## reaction Rh(Cp)* → Rh* + (Cp)* on Si-terminated MnP-type RhSi(011) (axes b < a < c)
optB88-vdW//rev-vdW-DF2 results
remark: the same calculation in rev-vdW-DF2 missed its lab check; DFT didn't follow the whole path
activation barrier relative to the adsorbed reactant: 1.71 eV

## the reaction SiF3N(CH3)2* → SiF2N(CH3)2* + F* on Si-terminated CoSi2(111)
optB88-vdW//rev-vdW-DF2 results
remark: the same calculation in rev-vdW-DF2 missed its lab check; the saddle is mainly another motion than the bond's breaking
activation barrier relative to the adsorbed reactant: 0.55 eV
saddle-point energy with respect to the gaseous reactant: -0.07 eV

## hydrogen transfer from CH₃CH₂CH₃* to the Sc/Si-terminated ScSi(010) surface (c < a < b axis convention) to give CH₃CH₂CH₂* and H*
r2SCAN+rVV10//rev-vdW-DF2 results
remark: the same calculation in rev-vdW-DF2 missed its lab check; the program warned about an electronic state
activation barrier relative to the adsorbed reactant: 1.27 eV
saddle-point energy with respect to the gaseous reactant: 0.70 eV

## Ta(NH)I₂* + HI* formation from Ta(HI)(NH)I₂* on the (10-11) plane of ε-TaN with a terminating N layer
rev-vdW-DF2 results
remark: this method missed its lab check; only an estimate, as no saddle converged
activation barrier relative to the adsorbed reactant: 0.15 eV

## CCCCC(a) → CCCC(a) + C(a) on the iridium (111) surface
r2SCAN+rVV10//rev-vdW-DF2 results
remark: the same calculation in rev-vdW-DF2 missed its lab check
activation barrier relative to the adsorbed reactant: 1.16 eV

## surface decomposition of HCO* to CH* + O* on the Si termination of tetragonal-phase MoSi₂(112)
RPBE//rev-vdW-DF2 results
activation barrier relative to the adsorbed reactant: 0.79 eV

## reaction Ru(acac)2(CO)2* → Ru(CH3C(O)CC(CH3)O)(acac)(CO)2* + H* on Al-terminated RuAl(100), acac: acetylacetonate
RPBE//rev-vdW-DF2 results
activation barrier relative to the adsorbed reactant: 0.99 eV
saddle-point energy with respect to the gaseous reactant: -0.55 eV

## dissociation of adsorbed RhCl₂ into adsorbed RhCl and Cl on Rh(111)
r2SCAN+rVV10//rev-vdW-DF2 results
remark: the same calculation in rev-vdW-DF2 missed its lab check; the slab's lower magnetic state isn't used
activation barrier relative to the adsorbed reactant: 0.32 eV

## elementary step *AlH₂(Me-amd) → *AlH₂ + *Me-amd on the Al/Ir termination of IrAl(110), Me-amd: N,N'-dimethylacetamidinate
RPBE//rev-vdW-DF2 results
remark: a bond is so stretched that an adsorbate may be little more than its pieces; the barrier may be far too high, as the path may not begin at the reactant's lowest pose; DFT didn't follow the whole path
activation barrier relative to the adsorbed reactant: 2.43 eV

## reaction Al(acac)(CH3)* → Al(acac)* + CH3* on Cu(111), acac: acetylacetonate
r2SCAN+rVV10//rev-vdW-DF2 results
remark: the same calculation in rev-vdW-DF2 missed its lab check
activation barrier relative to the adsorbed reactant: 1.11 eV

## dissociation of adsorbed CH₃CH(C)CH₃ into adsorbed CH₃C(C)CH₃ and H on the Al/Ni-terminated NiAl(110) surface
r2SCAN+rVV10//rev-vdW-DF2 results
remark: the same calculation in rev-vdW-DF2 missed its lab check
activation barrier relative to the adsorbed reactant: 0.70 eV

## SiH₃N(C(CH₃)(NCH(CH₃)₂))(CH(CH₃)₂)* → iPr-amd* + SiH₃* on the Ni-terminated δ-Ni₂Si(100) surface (axes b < a < c), iPr-amd: N,N'-diisopropylacetamidinate
rev-vdW-DF2 results
remark: this method missed its lab check; it probably has a faster way to split
activation barrier relative to the adsorbed reactant: 1.00 eV
saddle-point energy with respect to the gaseous reactant: -1.77 eV

## elementary step Mo(PF₃)₂* + * → Mo(PF₃)* + PF₃* on Mo(110)
RPBE//rev-vdW-DF2 results
remark: only an estimate, as no saddle converged
activation barrier relative to the adsorbed reactant: 0.42 eV

## dissociation of adsorbed HCHO into adsorbed HCO and H on Co(0001)
r2SCAN+rVV10//rev-vdW-DF2 results
remark: the same calculation in rev-vdW-DF2 missed its lab check
activation barrier relative to the adsorbed reactant: 0.27 eV
saddle-point energy with respect to the gaseous reactant: -1.08 eV

## the reaction SiI2N(C(CH3)(NCH3))(CH3)* → Me-amd* + SiI2* on Si-terminated IrSi(011) (axes b < a < c), Me-amd: N,N'-dimethylacetamidinate
optB88-vdW//rev-vdW-DF2 results
remark: the same calculation in rev-vdW-DF2 missed its lab check
activation barrier relative to the adsorbed reactant: 0.60 eV

## dissociation of adsorbed CH₃CCH into adsorbed CH₃CC and adsorbed H on the Ru/Si-terminated (110) surface of CsCl-type RuSi
r2SCAN+rVV10//rev-vdW-DF2 results
remark: the same calculation in rev-vdW-DF2 missed its lab check
activation barrier relative to the adsorbed reactant: 0.91 eV
saddle-point energy with respect to the gaseous reactant: -0.98 eV

## reaction O2* → 2 O* on Ru(0001) precovered with 1.3 dmbd per nm², 1.59 nm² cell, dmbd: 2,3-dimethylbutadiene
RPBE//rev-vdW-DF2 results
remark: an adsorbed state may be short-lived
activation barrier relative to the adsorbed reactant: 0.03 eV

## Al(N(CH₃)₂)2F* → Al(N(CH₃)₂)2* + F* on the Al/Rh-terminated RhAl(110) surface
RPBE//rev-vdW-DF2 results
activation barrier relative to the adsorbed reactant: 0.74 eV
saddle-point energy with respect to the gaseous reactant: -0.46 eV

## dissociation of adsorbed B2 into 2 adsorbed B atoms on Al/Co-terminated CoAl(110)
RPBE//rev-vdW-DF2 results
remark: the surface itself rearranges; the saddle has no imaginary mode on a rigid slab; the top lies below the separated reactants or products
activation barrier relative to the adsorbed reactant: -0.09 eV

## reaction Ti(CH3NCH2)(N(CH3)2)3* → Ti(N(CH3)2)3* + CH3NCH2* on Si-terminated TiSi(210) (axes b < c < a)
RPBE//rev-vdW-DF2 results
remark: the barrier may be too low, as DFT didn't follow the whole path
activation barrier relative to the adsorbed reactant: 0.07 eV

## the reaction cyclo[CCHCHCHCH]* → cyclo[CCCHCHCH]* + H* on Si-terminated TaSi2(10-12)
rev-vdW-DF2 results
remark: this method missed its lab check
activation barrier relative to the adsorbed reactant: 0.92 eV

## reaction of adsorbed Ti(NH₃)F to give adsorbed Ti(NH₂)(HF) on a slab of TiN(100) terminated by N/Ti
r2SCAN+rVV10//rev-vdW-DF2 results
remark: the same calculation in rev-vdW-DF2 missed its lab check; only an estimate, as no saddle converged; a reactant or product has no intact minimum
activation barrier relative to the adsorbed reactant: 1.68 eV

## COOH* decomposition to CO* + OH* on an Al-terminated γ-TiAl(110) slab
rev-vdW-DF2 results
remark: this method missed its lab check
activation barrier relative to the adsorbed reactant: 0.05 eV

## the reaction CH3NH2* → CH3* + NH2* on Co/Si-terminated CoSi(100)
optB88-vdW//rev-vdW-DF2 results
remark: the same calculation in rev-vdW-DF2 missed its lab check; only an estimate, as no saddle converged
activation barrier relative to the adsorbed reactant: 1.82 eV
saddle-point energy with respect to the gaseous reactant: 0.37 eV